With r2SCAN, we obtain for Ti5Nb2Mo5 (space group C2/m, No. 12) an ε″ (interband, 3 eV) of 21 and an ε″ (interband, 5 eV) of 14. Calculations on Mg8RhIn2 (space group Immm, No. 71) with r2SCAN yield an ε″ (interband, 3 eV) of 11 and an ε″ (interband, 5 eV) of 2.5. With r2SCAN, we obtain for LaZnAl3 (space group I4mm, No. 107) an ε″ (interband, 3 eV) of 20 and an ε″ (interband, 5 eV) of 8.0. Calculations on Cu4Au3Zn4 (space group Immm) with r2SCAN yield an ε″ (interband, 3 eV) of 8.4 and an ε″ (interband, 5 eV) of 5.4. Calculations on Sr2Mo2N5 (space group Pmm2, No. 25) with r2SCAN yield an ε″ (interband, 3 eV) of 5.8 and an ε″ (interband, 5 eV) of 5.1. With r2SCAN, we obtain for Hf3Ni2RhGa3 (space group P-62m, No. 189) an ε″ (interband, 3 eV) of 18 and an ε″ (interband, 5 eV) of 11. With r2SCAN, we obtain for Zr5IrZn4 (space group P4/mmm, No. 123) an ε″ (interband, 3 eV) of 12 and an ε″ (interband, 5 eV) of 8.2. With r2SCAN, we obtain for ThCoGa (space group P-62m, No. 189) an ε″ (interband, 3 eV) of 19 and an ε″ (interband, 5 eV) of 10. Calculations on YTaAl (space group P4/nmm, No. 129) with r2SCAN yield an ε″ (interband, 3 eV) of 12 and an ε″ (interband, 5 eV) of 6.5. With r2SCAN+rVV10, we obtain for Y8C3O (space group R-3m, No. 166) an ε″ (interband, 3 eV) of 7.1 and an ε″ (interband, 5 eV) of 4.3. Calculations on ScTi2N (space group Cmmm, No. 65) with r2SCAN yield an ε″ (interband, 3 eV) of 8.7 and an ε″ (interband, 5 eV) of 8.7. With r2SCAN, we obtain for RhAl6Si2 (space group P-62m, No. 189) an ε″ (interband, 3 eV) of 26 and an ε″ (interband, 5 eV) of 6.2. With r2SCAN, we obtain for CaLaSn4 (space group Cmcm) an ε″ (interband, 0.5 eV) of 70, an ε″ (interband, 0.75 eV) of 56, an ε″ (interband, 1 eV) of 42, an ε″ (interband, 1.25 eV) of 39, an ε″ (interband, 1.5 eV) of 32 and an ε″ (interband, 2 eV) of 25. With r2SCAN, we obtain for Sr3Rh2Ga9 (space group Immm, No. 71) an ε″ (interband, 0.5 eV) of 50, an ε″ (interband, 0.75 eV) of 41, an ε″ (interband, 1 eV) of 38, an ε″ (interband, 1.25 eV) of 29, an ε″ (interband, 1.5 eV) of 26 and an ε″ (interband, 2 eV) of 19. With r2SCAN, we obtain for BaPtSi3 (space group I4mm, No. 107) an ε″ (interband, 3 eV) of 15 and an ε″ (interband, 5 eV) of 8.3. With r2SCAN, we obtain for Ti3NbNi12 (space group P4/mmm, No. 123) an ε″ (interband, 0.5 eV) of 6.3, an ε″ (interband, 0.75 eV) of 8.4, an ε″ (interband, 1 eV) of 18, an ε″ (interband, 1.25 eV) of 43, an ε″ (interband, 1.5 eV) of 47 and an ε″ (interband, 2 eV) of 51. With r2SCAN, we obtain for Sc2AgGe2 (space group P4/mbm) an ε″ (interband, 0.5 eV) of 36, an ε″ (interband, 0.75 eV) of 28, an ε″ (interband, 1 eV) of 20, an ε″ (interband, 1.25 eV) of 17, an ε″ (interband, 1.5 eV) of 17 and an ε″ (interband, 2 eV) of 16. With r2SCAN, we obtain for La3Ag2Au (space group P4/mmm, No. 123) an ε″ (interband, 0.5 eV) of 35, an ε″ (interband, 0.75 eV) of 28, an ε″ (interband, 1 eV) of 22, an ε″ (interband, 1.25 eV) of 18, an ε″ (interband, 1.5 eV) of 15 and an ε″ (interband, 2 eV) of 14. Calculations on AgAuSb4 (space group P21/c, No. 14) with r2SCAN+rVV10 yield an ε″ (interband, 0.5 eV) of 62, an ε″ (interband, 0.75 eV) of 40, an ε″ (interband, 1 eV) of 31, an ε″ (interband, 1.25 eV) of 40, an ε″ (interband, 1.5 eV) of 42 and an ε″ (interband, 2 eV) of 29. With r2SCAN, we obtain for Zr2Cu3 (space group P4/nmm, No. 129) an ε″ (interband, 3 eV) of 14 and an ε″ (interband, 5 eV) of 11. With r2SCAN, we obtain for Ti3NbSn2C2 (space group P3m1, No. 156) an ε″ (interband, 3 eV) of 14 and an ε″ (interband, 5 eV) of 13. Calculations on SrAgSn2 (space group Cmcm) with r2SCAN yield an ε″ (interband, 3 eV) of 17 and an ε″ (interband, 5 eV) of 4.4. With r2SCAN, we obtain for CeRh (space group Cmcm, No. 63) an ε″ (interband, 0.5 eV) of 42, an ε″ (interband, 0.75 eV) of 37, an ε″ (interband, 1 eV) of 37, an ε″ (interband, 1.25 eV) of 33, an ε″ (interband, 1.5 eV) of 29 and an ε″ (interband, 2 eV) of 24. Calculations on Sr6In2O (space group Fm-3m, No. 225) with r2SCAN yield an ε″ (interband, 0.5 eV) of 8.1, an ε″ (interband, 0.75 eV) of 4.8, an ε″ (interband, 1 eV) of 8.1, an ε″ (interband, 1.25 eV) of 16, an ε″ (interband, 1.5 eV) of 23 and an ε″ (interband, 2 eV) of 13.